Computed values

PBEsol on r²SCAN geometries run on InAs in F-43m, slip by 1/6[11-2] on (111), in the glide set, under 3% tensile strain along the plane's normal, counting the work against that constant stress (remark: not checked against measurements) finished: γus (normal relaxation only) = 931 mJ/m², GSFE at full slip (normal relaxation only) = 31.5 mJ/m²
DFT-r2SCAN run on BeSe in F-43m, 1/2[1-10](110) slip (remark: not checked against measurements) finished: γus (normal relaxation only) = 1558 mJ/m², normalised shear displacement at the peak of the γ-line, out-of-plane relaxation only = 0.5, peak restoring shear stress from the GSFE curve, normal-only relaxation = 15.85 GPa